First-principles data

## clean W(110), reaction MoO2Cl2 → MoOCl2* + O* (dissociative adsorption), surface cell area 1.13 nm²
RPBE//r²SCAN+rVV10 results
remark: r2SCAN+rVV10 missed its lab check on barriers; a barrierless path may exist; a higher saddle may lie on the way; a lower path may exist; a structure isn't fully relaxed; the saddle covers only a later part of the step; the saddle covers only part of the step
reverse activation energy: 0.16 eV

## bare InP(110), etch step *PH2 + *PH → *P + PH3(g) (PH3 forming from PH2 and a neighbouring PH; once the site has reacted with 3 HCl), 1.47 nm² cell
HSE06-D3(BJ)//r²SCAN+rVV10 results
remark: not checked against measurements; a higher saddle may lie on the way; the initial surface may have a lower form; the reference surface relaxed to a lower form; the saddle covers only a later part of the step; the saddle covers only part of the step
E_a,rev (from the adsorbed products): 0.27 eV

## α-cristobalite SiO2(101) with 4.9 Cl per nm², etch step (*O)3SiCl + HF(g) + H2O(g) → (*O)2SiClF + *OH + H2O(g) (HF breaking the Si-O back bond, with H2O as the proton's relay), 1.63 nm² cell
HSE06-D3(BJ)//r²SCAN+rVV10 results
remark: r2SCAN+rVV10 missed its lab check on barriers; the product is barely a minimum
reverse barrier height measured from the adsorbed product state: 0.00 eV

## otherwise bare AlN(10-10), reaction NH2* + H* → NH* + H2(g) (elimination from an adsorbed fragment; the group's H leaves with the other site's H) at two bonded surface atoms (Al-NH2 and N-H), surface cell area 1.23 nm²
r²SCAN+rVV10 results
remark: not checked against measurements; a structure isn't fully relaxed; other bonds change too; the path's product lies well above the lowest; the surface rearranged as it relaxed
activation energy of the reverse reaction starting from the adsorbed products: 1.03 eV

## Ge dangling bond bonded to two Si atoms and one Ge atom near the interface between SiO2 and fully relaxed Si0.25Ge0.75(001), 0.9 Å into the Si0.25Ge0.75 from interface 1, total charge 0, reaction: Ge• + HF → Ge-F + H
HSE06 results
remark: one path at one site in one model; the released atom ends up bonded, not free; an end point may not be fully relaxed; the products have a lower arrangement; not checked against measurements
reverse activation energy: 0.93 eV
reaction energy: 0.40 eV

## Si0.5Ge0.5(100)-(2×1) surface, each dimer atom capped by one Cl, etch step Cl(g) → Cl (on the site's own Ge), with none of the surface's bonds parted, though Ge-Ge is stretched to 3.0 Å (the first reaction of Cl• near the Ge-Si dimer bond of (*Ge)2(*SiCl)GeCl), initial-state d(Ge–Cl) = 2.16 Å, d(Ge–Ge) = 2.44, 2.45 Å, d(Ge–Si) = 2.47 Å, 1.22 nm² surface cell
HSE06-D3(BJ)//r²SCAN+rVV10 results
remark: this method missed its lab check on barriers; a structure isn't fully relaxed; another bond may react more easily; its electronic state is in doubt; one random arrangement of the alloy; semilocal DFT tends to lower or remove radicals' barriers; the etchant has already bound at the start; the saddle covers only part of the step; the saddle may be that of another motion
reverse activation energy: 0.30 eV

## hydroxylated wurtzite ZnO(0001), with 5.6 bridging OH per nm², reaction O-GaEt2* + H2O → O-GaEt(OH)* + C2H6 (co-reactant's ligand exchange; following O-H* + GaEt3 → O-GaEt2* + C2H6; the grafted Ga is bonded to one O and one OH of the surface), 1.08 nm² cell
HSE06-D3(BJ)//r²SCAN+rVV10 results
remark: r2SCAN+rVV10 missed its lab check on barriers; a higher saddle may lie on the way; the barrier may be largely the molecule's release from another site; the polar slab has an unscreened field; the saddle covers only a later part of the step; the saddle covers only part of the step
activation energy of the reverse reaction starting from the adsorbed products: 1.49 eV

## (0001) face of 4H-SiC with one hydrogen atom bonded to every surface silicon atom, etch step (*C)Si(OH)3 + H2O(g) + H2O(g) → *CH + H2O(g) + Si(OH)4(g) (H2O breaking the last Si-C back bond, with a second H2O as the proton's relay; once the site has reacted with 2 H2O), 0.98 nm² supercell
rev-vdW-DF2//r²SCAN+rVV10 results
remark: r2SCAN+rVV10 missed its lab check on barriers; may include the relief of strain in an etched pit; on the hexagonally stacked one of this polytype's two terraces; other bonds change too
reverse barrier height measured from the adsorbed product state: 4.51 eV